At the GGA-PBEsol level, GaZn3Ba3 (space group #2) shows a mean density of states in a window of roughly ±0.4 eV centred on EF of 0.824 states/eV per atom.

According to HSE12s, a neutral vacancy on the S sublattice (site 1 of 2) in In3Se2S2 (space group #160) (28 atoms/cell) has a mean density of states in a window of roughly ±0.4 eV centred on EF of 0.191 states/eV per atom.